Computed values

SnGe4Se2Te3 in R3m by r²SCAN => calculated gap between filled and empty levels 0.198 eV, calculated widest gap near the Fermi level 0.201 eV
Hg4S3Se in P3m1, Te substituting for Se (site 2 of 2), 1 in 6 by r2SCAN+D3(BJ) => calculated gap between filled and empty levels 0.000 eV